First-principles data

Q: What does r²SCAN+rVV10 give for rhombohedral ordered Ga0.5Al0.5Sb0.5As0.5 (R3m)?
A: The bulk elastic modulus is 63 GPa.

Task: estimate the r2SCAN result for TlNbV2O8 (P21/m).
Answer: bulk elastic modulus 18 GPa

Q: What does r²SCAN+U give for FeVSi2O6 (P21/c)?
A: The bulk elastic modulus is 109 GPa.

Q: What does r2SCAN give for La2IrO6 (P212121)?
A: The bulk elastic modulus is 115 GPa.

Q: What does r²SCAN+rVV10 give for α-NaFeO2-type SrHfN2?
A: The bulk elastic modulus is 172 GPa.

Q: What does r²SCAN+rVV10 give for AgCd2AlTe4 (I-42m)?
A: The bulk elastic modulus is 46 GPa.

Q: What does r2SCAN give for MgAl2Ge2N4 (P-3m1)?
A: The bulk elastic modulus is 58 GPa.

Task: estimate the r²SCAN+rVV10 result for monoclinic Mg8Hg6AlRuTe16 (Cm).
Answer: bulk elastic modulus 41 GPa

Q: What does r²SCAN+U+rVV10 give for Pb2Mn3O8 (C2/m)?
A: The bulk elastic modulus is 81 GPa.

Q: What does r²SCAN+rVV10 give for trigonal BaY2Hf4Se12 (P-31m)?
A: The bulk elastic modulus is 34 GPa.

Task: estimate the r²SCAN+U result for MgFe2O3 (C2/c).
Answer: bulk elastic modulus 166 GPa

Task: estimate the r2SCAN result for tetragonal LaNiRhGa2 (P4/nmm).
Answer: bulk elastic modulus 115 GPa